Task: estimate the vdW-DF3-opt2 result for La2InGa3Al4 (Amm2) (-1.6% uniaxial strain along [001]).
Answer: mean density of states in a window of roughly ±0.2 eV centred on E_F 0.515 states/eV per atom

Task: estimate the PBEsol result for rhombohedral As1 Br6 Li2 Rb1 (R-3).
Answer: elastic stiffness c13 5.87 GPa, elastic stiffness c33 19.73 GPa, elastic stiffness c44 4.42 GPa, VRH Poisson's ratio 0.272, polycrystalline longitudinal elastic wave velocity v_l 2.588 km s⁻¹ and v_t (polycrystal) 1.449 km s⁻¹

Q: What does HSE06 give for perovskite YGaO3 (Pnma)?
A: The calculated electronic band gap is 5.83 eV.

Q: What does optB88-vdW give for monoclinic aluminum bismuth telluride (AlBiTe2) (C2/c)?
A: The mean density of states in a window of roughly ±0.4 eV centred on E_F is 0.366 states/eV per atom and the highest zone-center phonon frequency of the computed cell is 287.4 1/cm.